Calculated properties

Crystal & Symmetry & Functional & Remark & Result \\
\hline
Ba2NiO6H6 & P21/c & r²SCAN+U & - & shear modulus μ 18.8 GPa; Young's modulus (Y) 49.2 GPa; transverse contraction ratio 0.31; ρ_calc 4.57 g/cm³; K 42.9 GPa; A_U 2.4 \\
magnesium ruthenium silicide MgRuSi & P4/nmm & r2SCAN & - & Bader partial charge averaged over Mg sites 1.59 e; Bader partial charge averaged over Ru sites -1.33 e; Bader partial charge averaged over Si sites -0.26 e \\
Ti-Fe-Co compound Ti5FeCo4 & P4/mmm & r2SCAN & - & σ_abs/V for a small spherical nanoparticle in water at λ = 400–700 nm 8.1 μm²/μm³; σ_abs/V for a small spherical nanoparticle in water at λ = 700–1350 nm 5.5 μm²/μm³ \\
Ca-Y-Mg-In compound CaYMgIn & F-43m & r2SCAN & - & enthalpy of formation -0.38 eV/atom \\
In4SnBi4 & I4/m & r²SCAN+rVV10 & - & Bader partial charge averaged over In sites 0.16 e; Bader partial charge averaged over Sn sites -0.08 e; Bader partial charge averaged over Bi sites -0.14 e \\
yttrium nickel titanium oxide Y2NiTiO6 & P21/c & r²SCAN+U & - & atomic volume 11.2 Å3/atom \\
BiInCl6 & C2 & r²SCAN shifted to the HSE06 gap+SOC & - & threshold energy for direct absorption of 1 per micrometer 3.85 eV; theoretical absorption onset relative to the band gap 0.07 eV; threshold energy for direct absorption of 10 per micrometer 3.86 eV; direct absorption coefficient at 589 nm 0.00 per μm; photovoltaic efficiency limit of a 0.5 μm film from direct optical transitions 0.2 % \\
La4Pd3Bi8 & P-4m2 & r²SCAN+rVV10 & - & atomic volume 28.5 Å3/atom \\
thallium bismuth sulfide Tl5BiS4 & C2/m & r²SCAN+rVV10 & - & shear modulus μ 13.3 GPa; Young's modulus (Y) 34.2 GPa; transverse contraction ratio 0.29; ρ_calc 7.93 g/cm³; K 24.0 GPa; A_U 2.2 \\
Ca-Mg-Au-Al compound CaMg2Au4Al & R-3m & r2SCAN & - & interband contribution to ε_2 at 0.5 eV 54; interband contribution to ε_2 at 0.75 eV 55; interband contribution to ε_2 at 1 eV 44; interband contribution to ε_2 at 1.25 eV 37; interband contribution to ε_2 at 1.5 eV 25; interband contribution to ε_2 at 2 eV 16 \\
Sr3Sn5 & Cmcm & r2SCAN & - & theoretical energy band gap 0.00 eV \\
trirutile magnesium antimonate & - & r2SCAN & - & occupation n_5s per Sb atom 0.7; band center ε_5s − E_VBM of occupied Sb states -8.48 eV; occupation n_5p per Sb atom 1.1; band center ε_5p − E_VBM of occupied Sb states -4.97 eV; occupation n_2p per O atom 5.1; band center ε_2p − E_VBM of occupied O states -2.71 eV \\
Ca-Ga-Sn compound CaGaSn & P63/mmc & r2SCAN & - & shortest Ga–Sn bond length 2.74 Å; shortest Ca–Ga bond length 2.98 Å; shortest Ca–Sn bond length 3.29 Å \\
silver yttrium molybdate & P-1 & r2SCAN & - & atomic volume 13.1 Å3/atom \\
Y-Sc-Mg compound Y2ScMg3 & P4/mmm & r2SCAN & - & B_0 47 GPa \\
SrFeTi(PO4)3 & R3c & r²SCAN+U & - & occupation n_2p per O atom 5.1; band center ε_2p − E_VBM of occupied O states -2.99 eV \\
La-Rh-In compound La4RhIn3 & P4/mmm & r2SCAN & - & net spin moment 0.03 μB/atom \\
Tl2TcBrCl6 & P1 & r²SCAN+rVV10 shifted to the HSE06 gap & - & theoretical absorption onset relative to the band gap 0.71 eV; threshold energy for direct absorption of 10 per micrometer 1.87 eV; direct absorption coefficient at 589 nm 17 per μm; photovoltaic efficiency limit of a 0.5 μm film from direct optical transitions 14.0 % \\
Ti-Ta-Nb compound Ti3Ta2Nb2 & C2/m & r2SCAN & - & occupation n_3d per Ti atom 2.8; occupied Ti 3d band center relative to the Fermi level -1.13 eV; occupation n_5d per Ta atom 4.1; occupied Ta 5d band center relative to the Fermi level -1.65 eV; occupation n_4d per Nb atom 4.4; occupied Nb 4d band center relative to the Fermi level -1.73 eV \\
Zr-Fe-Ni compound Zr2Fe3Ni4 & C2/m & r2SCAN & - & Ni quadrupolar coupling constant C_Q (absolute value) 8.16 MHz; highest Ni NQR frequency 4.71 MHz \\
Y2Cu2SnSi & P-6m2 & r2SCAN & - & atomic volume 20.3 Å3/atom \\
thallium holmium fluoride TlHoF6 & R-3 & r²SCAN shifted to the HSE06 gap & 4f levels left out & threshold energy for direct absorption of 1 per micrometer 6.71 eV; theoretical absorption onset relative to the band gap 0.60 eV; threshold energy for direct absorption of 10 per micrometer 6.89 eV; direct absorption coefficient at 589 nm 0.00 per μm; photovoltaic efficiency limit of a 0.5 μm film from direct optical transitions 0.0 % \\
cesium lead oxide Cs2Pb2O3 & I213 & r²SCAN+rVV10 & - & atomic volume 26.1 Å3/atom \\
thallium gold sulfide TlAuS2 & P4/mbm & r²SCAN+rVV10 & - & enthalpy of formation -0.23 eV/atom \\